DFT results

Mg3Ga13 [Amm2], neutral Ga vacancy (site 1 of 7), 32-atom cell by LDA -> density of states within about 0.4 eV of the Fermi level 0.388 states/eV per atom
ZrTi<sub>3</sub>C<sub>2</sub> [P-3m1] by r2SCAN+D3(BJ)-ATM -> density of states within about 0.4 eV of the Fermi level 0.769 states/eV per atom
Y<sub>6</sub>BiO<sub>12</sub> [R-3] by mBEEF -> density of states within about 0.4 eV of the Fermi level 0.587 states/eV per atom
Ca<sub>2</sub>ZrPd<sub>9</sub> [P4/mmm], substitutional Co on the Pd site (Co<sub>Pd</sub>) (site 3 of 4), 1/18 substitution by WC -> density of states within about 0.4 eV of the Fermi level 0.646 states/eV per atom, spin polarisation near the Fermi level -28.15 %, net spin moment of the cell 2.565 μB, largest spin moment on one atom 1.945 μB
EuAu<sub>2</sub>Ge<sub>2</sub> [I4/mmm], neutral Eu vacancy (V<sub>Eu</sub>), supercell of 25 atoms by r²SCAN -> density of states within about 0.4 eV of the Fermi level 1.155 states/eV per atom, spin polarisation near the Fermi level 69.15 %, net spin moment of the cell 27.39 μB, largest spin moment on one atom 6.453 μB
Pt<sub>3</sub>Pd<sub>2</sub>Zn<sub>4</sub> [P-3m1] by PBEsol -> density of states within about 0.4 eV of the Fermi level 0.315 states/eV per atom
ScZrSi [P-62m], neutral antisite Zr on the Si sublattice (Zr<sub>Si</sub>) (next to 6 Sc and 3 Zr), supercell of 27 atoms by r2SCAN+SOC -> density of states within about 0.4 eV of the Fermi level 0.881 states/eV per atom
Ba<sub>6</sub>Ga<sub>2</sub>O [P2<sub>1</sub>/c], substitutional Cs on the Ba site (Cs<sub>Ba</sub>) (site 1 of 3), 1/24 substitution by optB88-vdW -> density of states within about 0.4 eV of the Fermi level 0.954 states/eV per atom
Ni<sub>3</sub>C [R-3c] by mTASK -> density of states within about 0.4 eV of the Fermi level 0.534 states/eV per atom
YTa<sub>2</sub>N<sub>4</sub> [Cmcm], neutral Y vacancy (V<sub>Y</sub>), supercell of 42 atoms by PBEsol -> density of states within about 0.4 eV of the Fermi level 0.085 states/eV per atom
RhPd<sub>4</sub> [R-3m], neutral N at an interstitial site (N<sub>i</sub>), supercell of 35 atoms by optB88-vdW -> density of states within about 0.4 eV of the Fermi level 1.601 states/eV per atom
IrCo<sub>10</sub>Ni<sub>3</sub> [P3m1], substitutional Mn on the Ni site (Mn<sub>Ni</sub>) (site 2 of 3), x_Mn = 11.1% by PBEsol -> density of states within about 0.4 eV of the Fermi level 1.073 states/eV per atom, spin polarisation near the Fermi level -37.98 %, net spin moment of the cell 54.2 μB, largest spin moment on one atom 2.123 μB
Y4ZnSe3 [I4/mmm], neutral Zn vacancy, 32-atom cell by r2SCAN+SOC -> density of states within about 0.4 eV of the Fermi level 0.434 states/eV per atom
LaYTe<sub>2</sub>O<sub>2</sub> [Aea2] by HSE06 -> density of states within about 0.4 eV of the Fermi level 0.130 states/eV per atom
Ti<sub>7</sub>As<sub>2</sub>S<sub>2</sub> [Imm2], substitutional Se on the S site (Se<sub>S</sub>), 1/6 substitution by LDA -> density of states within about 0.4 eV of the Fermi level 0.690 states/eV per atom
TaCo2Al [Fm-3m], As substituting for Al, 1 in 8 by optB88-vdW -> density of states within about 0.4 eV of the Fermi level 0.645 states/eV per atom, spin polarisation near the Fermi level -27.72 %, net spin moment of the cell 16.17 μB, largest spin moment on one atom 0.987 μB
Pd<sub>2</sub>Ge [I4/mmm], neutral Ge vacancy (V<sub>Ge</sub>), supercell of 24 atoms by HSE06 -> density of states within about 0.4 eV of the Fermi level 0.260 states/eV per atom
Sc<sub>5</sub>InAl<sub>2</sub> [I4/mcm], substitutional Lu on the Sc site (Lu<sub>Sc</sub>) (6-fold site), 1/20 substitution by r2SCAN+SOC -> density of states within about 0.4 eV of the Fermi level 0.925 states/eV per atom
Cu4Ge2SeSTe4 [Cm] by HSE12s -> density of states within about 0.4 eV of the Fermi level 0.187 states/eV per atom
Sr2RuPt3Ge4 [P-4m2], neutral Pt vacancy (5-fold site), 30-atom cell by r²SCAN -> density of states within about 0.4 eV of the Fermi level 0.388 states/eV per atom
Zr11TaCo2Ga4 [Amm2] by rev-vdW-DF2 -> density of states within about 0.4 eV of the Fermi level 1.075 states/eV per atom
LaZnNiGe<sub>2</sub> [I-4m2], substitutional Au on the Zn site (Au<sub>Zn</sub>), 1/5 substitution by HSE06 -> density of states within about 0.4 eV of the Fermi level 0.271 states/eV per atom
La<sub>2</sub>Rh<sub>3</sub>Ge [P6<sub>3</sub>/mmc] by r2SCAN+SOC -> density of states within about 0.4 eV of the Fermi level 0.640 states/eV per atom
YGa<sub>6</sub> [P4/nbm] by PBEsol -> density of states within about 0.4 eV of the Fermi level 0.172 states/eV per atom
Pt<sub>5</sub>Cu<sub>7</sub> [P3m1], substitutional Ga on the Pt site (Ga<sub>Pt</sub>) (site 2 of 5), x_Ga = 20% by LDA -> density of states within about 0.4 eV of the Fermi level 0.477 states/eV per atom
Be<sub>17</sub>Hf<sub>2</sub> [R-3m] by WC -> density of states within about 0.4 eV of the Fermi level 0.153 states/eV per atom
tetragonal MoGe<sub>2</sub>, substitutional Cd on the Ge site (Cd<sub>Ge</sub>), 1/18 substitution by HSE06 -> density of states within about 0.4 eV of the Fermi level 0.267 states/eV per atom
Sc<sub>4</sub>Ir<sub>3</sub>Ni [I4/mmm], substitutional Ru on the Ir site (Ru<sub>Ir</sub>) (site 1 of 2), 1/12 substitution by PBEsol -> density of states within about 0.4 eV of the Fermi level 0.421 states/eV per atom
Cu<sub>2</sub>Co<sub>2</sub>TiSnSe<sub>8</sub> [C2/m] by LDA -> density of states within about 0.4 eV of the Fermi level 0.548 states/eV per atom
Sc<sub>4</sub>PdAu<sub>2</sub>Ga [R-3m], neutral antisite Pd on the Au sublattice (Pd<sub>Au</sub>), supercell of 32 atoms by MS0 -> density of states within about 0.4 eV of the Fermi level 0.583 states/eV per atom
Sr<sub>3</sub>Ca<sub>2</sub>Al<sub>5</sub>Sn [P-6m2], substitutional Cd on the Ca site (Cd<sub>Ca</sub>), x_Cd = 25% by PBEsol -> density of states within about 0.4 eV of the Fermi level 0.462 states/eV per atom
PdSeS [P3m1], P substituting for S, 1 in 9 by rev-vdW-DF2 -> density of states within about 0.4 eV of the Fermi level 0.380 states/eV per atom